DFT results

The reaction Hf* + ZrCl4(g) → [1 Zr in Hf's place]* + HfCl4(g) at a top Hf atom (originally bonded to 5 O) on bare amorphous HfO2 surface (1.19 nm² supercell) was studied in HSE06-D3(BJ)//r²SCAN+rVV10 (remark: not checked against measurements; one patch of a glass that a learned potential made), where its reaction energy of the conversion equals -0.06 eV.